Simulation summary

With r2SCAN, we obtain for a sheet of scacchite (MnCl2) (space group R-3m) (3 layers) (remark: not the ground state) a valence band maximum below the vacuum level of 6.85 eV.